Simulation summary

At the r2SCAN level, triclinic BaGeB₂S₆ (space group P1) shows a shortest B–S bond length of 1.91 Å, a shortest Ge–S bond length of 2.20 Å and a shortest Ba–S bond length of 3.27 Å.
According to r2SCAN, orthorhombic ScB₂C₂ (space group Pbam) has a shortest C–C distance of 1.45 Å, a shortest B–C bond length of 1.54 Å and a shortest Sc–C bond length of 2.42 Å.